DFT results

According to r2SCAN+rVV10 with HSE06 band edges, P63/mmc MoSe2(0001) on Fm-3m PbS(100) has a valence-band edge of MoSe₂ above that of PbS of -0.881 eV and a conduction-band edge of MoSe₂ above that of PbS of 0.0771 eV.
According to DFT-r2SCAN, a (0 1 0)-oriented surface of monoclinic Ti₃SnO₈ (P2) has a surface energy per unit area of 1.3 J/m².